Q: What does PBEsol+D3 give for the (0001) surface of α-quartz GeO2 in P3121 (7.5 Å film)?
A: The surface energy is 1.11 J/m2.

Task: estimate the r²SCAN result for the (11-20) facet of Be4CdS3Se2 in R3m (3.6 Å thick).
Answer: surface energy 0.30 J/m2

Task: estimate the r²SCAN result for the (010) facet of Mo2Nb in Fmmm (4.5 Å thick) (remark: doubtful: it includes the strain energy of another functional's geometry).
Answer: surface energy 2.70 J/m2

Q: What does r2SCAN+SOC give for the (001) facet of orthorhombic W2C (5.2 Å thick) (remark: doubtful: it includes the strain energy of another functional's geometry)?
A: The surface energy is 3.18 J/m2.

Task: estimate the GGA-PBE result for the (110) surface of NiCoAl in F-43m (5.8 Å film).
Answer: surface energy 1.42 J/m2

Q: What does r²SCAN give for the (001) facet of Ni4ZrAs2 in P42/mnm (5.6 Å thick) (remark: doubtful: it includes the strain energy of another functional's geometry)?
A: The surface energy is 1.78 J/m2.

Task: estimate the PET-OMat-S (machine-learned potential) result for the (101) facet of beta-MoGe2 (6.2 Å thick).
Answer: surface energy 1.46 J/m2

Q: What does GGA-PBEsol give for the (111) facet of L12 Ni3Mn in Pm-3m (4.0 Å thick)?
A: The surface energy is 2.38 J/m2.

Q: What does rev-vdW-DF2 give for the (11-20) surface of Co2NiSi6 in P-3m1 (7.5 Å film) (remark: doubtful: it includes the strain energy of another functional's geometry)?
A: The surface energy is 1.80 J/m2.

Q: What does GGA-PBE give for the (100) surface of HfO2 in Pca21 (10.4 Å film) (remark: doubtful: it includes the strain energy of another functional's geometry)?
A: The surface energy is 1.13 J/m2.

Q: What does GGA-PBE give for the (10-10) facet of hexagonal NiSe (9.4 Å thick) (remark: doubtful: it includes the strain energy of another functional's geometry)?
A: The surface energy is 0.33 J/m2.

Task: estimate the GGA-PBE result for the (11-20) facet of YNaS2 in R-3m (6.0 Å thick).
Answer: surface energy 0.91 J/m2

Q: What does r²SCAN give for the (11-20) facet of AlCrNbC in P-6m2 (4.5 Å thick) (remark: doubtful: it includes the strain energy of another functional's geometry)?
A: The surface energy is 2.52 J/m2.

Task: estimate the GGA-PBEsol result for the (110) facet of CuGa2 in Fm-3m (8.1 Å thick).
Answer: surface energy 1.08 J/m2

Q: What does optB88-vdW give for the (100) facet of NbTi3N4 in I4/mmm (6.4 Å thick) (remark: doubtful: it includes the strain energy of another functional's geometry)?
A: The surface energy is 1.63 J/m2.

Task: estimate the GGA-PBE result for the (010) surface of TaW in Cmmm (6.9 Å film).
Answer: surface energy 2.86 J/m2

Task: estimate the DFT-LDA result for the (111) facet of Au3Cr in Pm-3m (9.3 Å thick) (remark: doubtful: it includes the strain energy of another functional's geometry).
Answer: surface energy 1.29 J/m2

Q: What does revPBE+D3(BJ) give for the (111) facet of vacancy-ordered double perovskite SnRb2Br6 (19.1 Å thick) (remark: doubtful: it includes the strain energy of another functional's geometry)?
A: The surface energy is 0.18 J/m2.

Q: What does MACE-MPA-0 (machine-learned potential) give for the (100) facet of orthorhombic Cu2GeSe3 (6.0 Å thick)?
A: The surface energy is 0.30 J/m2.

Q: What does vdW-DF-cx give for the (001) facet of GaCsS2-mC16 in C2/c (8.3 Å thick) (remark: doubtful: it includes the strain energy of another functional's geometry)?
A: The surface energy is 0.48 J/m2.

Q: What does GGA-PBEsol give for the (110) surface of AlN in F-43m (10.8 Å film)?
A: The surface energy is 2.44 J/m2.

Task: estimate the GGA-PBEsol result for the (010) surface of BiSbSTe2 in Cm (8.4 Å film).
Answer: surface energy 0.39 J/m2

Task: estimate the GGA-PBEsol result for the (0001) facet of Ga3Pt2 in P-3m1 (21.0 Å thick).
Answer: surface energy 1.24 J/m2

Task: estimate the DFT-LDA result for the (100) facet of Ru2TiTa in Pmma (6.6 Å thick) (remark: doubtful: it includes the strain energy of another functional's geometry).
Answer: surface energy 2.67 J/m2

Q: What does PET-OMat-S (machine-learned potential) give for the (100) facet of NiPtGeSi in Pmn21 (5.3 Å thick)?
A: The surface energy is 1.23 J/m2.

Task: estimate the GGA-PBEsol result for the (001) facet of B32 TlNa (11.2 Å thick).
Answer: surface energy 0.41 J/m2

Task: estimate the GGA-PBE result for the (010) facet of WTa2CN2 in Amm2 (18.4 Å thick).
Answer: surface energy 3.18 J/m2

Task: estimate the GGA-PBE result for the (001) facet of B1 InN (13.9 Å thick) (remark: doubtful: it includes the strain energy of another functional's geometry).
Answer: surface energy 0.70 J/m2

Task: estimate the GGA-PBE result for the (11-20) facet of Zn2STe in P3m1 (8.1 Å thick) (remark: doubtful: it includes the strain energy of another functional's geometry).
Answer: surface energy 0.10 J/m2

Q: What does revPBE give for the (11-20) facet of Ga4CaBaP4 in P-3m1 (7.9 Å thick) (remark: doubtful: it includes the strain energy of another functional's geometry)?
A: The surface energy is 0.66 J/m2.

Q: What does GGA-PBEsol give for the (11-20) facet of Zn3HgCdS5 in R3m (5.9 Å thick)?
A: The surface energy is 0.42 J/m2.

Q: What does DFT-LDA give for the (010) surface of MgAl4 in P-1 (18.8 Å film) (remark: doubtful: it includes the strain energy of another functional's geometry)?
A: The surface energy is 1.07 J/m2.